Computed values

| Formula | Space group | Case | Functional | Result |
|---|---|---|---|---|
| Cd2OTe | I-42d, #122 | (110) face, film thickness 4.1 Å | r2SCAN meta-GGA | average nearest-neighbour interatomic distance 2.265 Å; distance between the top and bottom atomic planes of the slab 3.494 Å; minimum interatomic distance 2.101 Å |
| NbO | Pm-3m, #221 | Pt replacing Nb (Pt_Nb), 1/12 substitution | r2SCAN meta-GGA | DOS near E_F (about ±0.4 eV) 0.379 states/eV per atom |